Crystal  Space group  Method  States at the Fermi level per eV per atom of its element (Ca 3d)  States at the Fermi level per eV per atom of its element (Zn 3d)
Ca$_3$Mg$_9$Zn$_2$  Immm, No. 71  r²SCAN  0.86  0.004